DFT results

GGA-PBEsol gives In5N4P (No. 160) a B0 of 113 GPa.

MACE-MPA-0 (machine-learned potential) predicts that V2Mo5 (No. 12) has a B0 of 293 GPa.

r²SCAN predicts that InGaSe2 (P-1) has a B0 of 18 GPa.

MACE-MPA-0 (machine-learned potential) gives InAl3GaBP6 (No. 8) a B0 of 88 GPa.

GGA-PBEsol predicts that Ag2Cu3Al (No. 10) has a B0 of 137 GPa.

EAM (force field) predicts that Ag4Au5Cu (No. 10) has a B0 of 142 GPa.

GGA-PBEsol gives MgAg8Sn2 (No. 12) a B0 of 95 GPa.

GGA-PBEsol gives KMgSbBr2Cl4 (No. 5) a B0 of 15 GPa.

MACE-MPA-0 (machine-learned potential) predicts that Fe2PtCo4Ni2 (No. 12) has a B0 of 197 GPa.

r²SCAN predicts that Na2AgTl3S6 (C2/m) has a B0 of 49 GPa.

PET-OMAD-S (machine-learned potential) predicts that InAlPSb (No. 8) has a B0 of 57 GPa.

MACE-MPA-0 (machine-learned potential) gives LaY3Bi2AsTe (No. 12) a B0 of 56 GPa.